Calculated properties

Crystal; Symmetry; Method; Volume [Å³/atom]
CdBe31Te32; P-43m, cubic; r2SCAN; 23
AgSbO2(OH)2; C2/m, monoclinic; rev-vdW-DF2; 12
boron monoselenide (BSe); R3m, rhombohedral; HSE06+D3; 15
ordered Hf0.25Zr0.75SnO3; P1, triclinic; r2SCAN; 14
Sn(PO4)F; P4/n, tetragonal; r2SCAN; 12
Ta2CrFeC3; Cm, monoclinic; r2SCAN; 11
RbInO2; P3121; r²SCAN+rVV10; 20
Ca2LaHf6N9; P-31m, trigonal; r2SCAN; 13
ScHfO3(OH); P21/c, monoclinic; r2SCAN; 10
ordered K0.5Na0.5GaTi2O6; P21/m, monoclinic; r²SCAN+rVV10; 12
V8GeSi8As7; P4mm, tetragonal; r2SCAN; 14
Ca3ZnMnO6; R-3c, rhombohedral; r2SCAN; 12